tetragonal Ti2Ru3IrAl2 in P4/mmm, Co-on-Ru substitution (next to 4 Al and 4 Ti), substitution level 1/12 / hybrid DFT (HSE06) / electronic DOS in a window of about ±0.4 eV centered on the Fermi energy: 0.195 states/eV per atom
Sr7In3O2 in P2/m / DFT (r2SCAN) / lattice constant a: 5.116 Å / unit-cell edge length b: 5.267 Å / lattice constant c: 12.98 Å
tetragonal ZrGe5N8 in I-4, neutral Ge-site vacancy (site 2 of 2), 28 atoms per supercell, pure elements as reference / TM (remark: doubtful: it includes the strain energy of another functional's geometry) / defect formation enthalpy ΔHf: 5.9 eV
monoclinic Ta2NbRu4Co5 in Pm, neutral Co-site vacancy (next to 4 Co, 2 Nb, 4 Ru and 2 Ta), 24-atom supercell / MVS / electronic DOS in a window of about ±0.4 eV centered on the Fermi energy: 1.145 states/eV per atom
hexagonal Sc3O in P63/mcm, neutral Sc self-interstitial, 24-atom supercell / DFT (r2SCAN) / electronic DOS in a window of about ±0.4 eV centered on the Fermi energy: 0.880 states/eV per atom
TaPdZn2 in P4/mmm, (110) surface, 8.1 Å film / DFT-PBEsol / electronic DOS in a window of about ±0.2 eV centered on the Fermi energy: 0.631 states/eV per atom
In7AsSb6 in I-4m2, neutral Sb interstitial, 28-atom cell / hybrid DFT (HSE06) / computed energy gap between occupied and unoccupied states: 0.000 eV
CeTeCl in P4/nmm, (001) surface, 8.1 Å film / DFT (r2SCAN) / electronic DOS in a window of about ±0.2 eV centered on the Fermi energy: 1.800 states/eV per atom / spin polarization near EF: 100 % / maximum local spin moment: 1.036 μB
SrRuPb2O6 in P21/c / vdW-DF-cx / electronic DOS in a window of about ±0.4 eV centered on the Fermi energy: 0.398 states/eV per atom / spin polarization near EF: 9.21 % / maximum local spin moment: 1.038 μB
tetragonal WCr2(001) surface in I4/mmm, 13.2-Å-thick slab / DFT-PBEsol / γ_surf: 3.8 J/m²
δ-Pd2Al3 in P-3m1, Cu-on-Al substitution (11-fold site), dopant: Cu, 11.1% / mBEEF / electronic DOS in a window of about ±0.4 eV centered on the Fermi energy: 0.302 states/eV per atom
trigonal Rb2NaMnH6 in P-3m1 / r2SCAN+SOC (remark: doubtful) / directionally averaged hole effective mass (harmonic mean): 7.677 m0
3R-ScAgO2(11-20) surface, 6.4-Å-thick slab / DFT (LDA) / ionization energy: 5.4 eV
Pd2AuSe3 in P-3m1 / DFT (r2SCAN) / lattice constant a: 7.400 Å / lattice constant c: 5.063 Å
trigonal CoAl5 in P-3m1, Pb-on-Al substitution (site 2 of 3), substitution level 1/20 / DFT-PBEsol / lattice constant a: 2.850 Å / lattice constant c: 13.06 Å / mean dopant–neighbour distance over the 3 closest atoms: 2.626 Å / volume change per atom: 3.732 %
In2Ga4Te5Se, Sb-on-Te substitution (site 3 of 5) in a sheet, substitution level 1/15 / HSE12 (remark: doubtful) / electron affinity: 5.2 eV
γ-InSe in R3m, Cu-on-Se substitution (site 1 of 2), substitution level 1/14 / rVV10 / computed widest gap in the density of states around EF: 0.374 eV / computed energy gap between occupied and unoccupied states: 0.000 eV; vs experiment: undoped InSe (γ, R3m): band gap = 1.29 eV
triclinic InGa4BP6 in P1, neutral P-site vacancy (site 6 of 6), 24-atom supercell / DFT-PBEsol / computed energy gap between occupied and unoccupied states: 0.000 eV
tetragonal Ca4Ir(001) surface in I41/amd, 8.1-Å-thick slab / vdW-DF3-opt2 / electronic DOS in a window of about ±0.4 eV centered on the Fermi energy: 0.682 states/eV per atom
IrO2 in P42/mnm, Ru substituting for Ir, 1 in 8 / DFT-PBEsol / electronic DOS in a window of about ±0.4 eV centered on the Fermi energy: 0.466 states/eV per atom
Mg3Pt3Zn2 in P63/mcm, Al substituting for Zn, 1 in 8 / DFT (LDA) / electronic DOS in a window of about ±0.4 eV centered on the Fermi energy: 0.373 states/eV per atom
monoclinic ZrTi2Se6 in C2/m, two-dimensional (2D) nanosheet, thickness of 2 layers / r2SCAN+D3(BJ) (remark: doubtful: the gap is so narrow that the bands may be crossed or inverted) / computed direct band gap: 0.140 eV
In3Al2Sb5 in Imm2 / HSEsol / computed band-gap energy: 0.9 eV
rhombohedral Al7P3As4 in R3m, neutral As-site vacancy (site 4 of 4), 42-atom supercell / hybrid DFT (HSE06) (remark: doubtful) / computed widest gap in the density of states around EF: 0.803 eV / total spin magnetic moment of the cell: 0.500 μB / maximum local spin moment: 0.031 μB
cubic Rb2KNiF6 in Fm-3m / DFT-PBEsol / electronic DOS in a window of about ±0.4 eV centered on the Fermi energy: 0.282 states/eV per atom / spin polarization near EF: 96.53 % / maximum local spin moment: 0.789 μB
hexagonal Mo3GaSe3 in P63/m, Zn-on-Ga substitution, substitution level 1/4 / DFT (r2SCAN) (remark: doubtful) / energy of substitution: 0.5 eV
monoclinic TaTiNb22 in C2/m / DFT-PBEsol / electronic DOS in a window of about ±0.4 eV centered on the Fermi energy: 1.409 states/eV per atom / Hill shear modulus: 31.84 GPa / Hill-averaged Young's modulus: 90.21 GPa / frequency of the highest optical mode at Γ in the computed cell: 220.0 cm-1 / mixing energy relative to TiNb11 and TaNb11 in the Cmmm structure: -0.408 meV atom⁻¹ / isotropic Poisson ratio (VRH): 0.417
monoclinic TaMo2RuGe8 in Pm, neutral Ge-site vacancy (site 4 of 8), 24 atoms per supercell, pure elements as reference / PET-MAD-S 1.6 (machine-learned potential) / defect formation enthalpy ΔHf: 2.4 eV
double perovskite La2NiRuO6, Sb-on-Ni substitution, substitution level 1/4 / DFT (r2SCAN) (remark: doubtful) / energy of substitution: 0.8 eV
orthorhombic BaAu2VSe4(001) surface in I222, 8.3-Å-thick slab / BEEF-vdW / net spin moment: 0.1 Bohr magnetons per atom
monoclinic TaNi6Cu5(001) surface in P2/m, 12.2-Å-thick slab / DFT-PBEsol / WF: 5.0 eV
B2 RuAl, W-on-Al substitution, substitution level 1/16 / r2SCAN+SOC / electronic DOS in a window of about ±0.4 eV centered on the Fermi energy: 0.668 states/eV per atom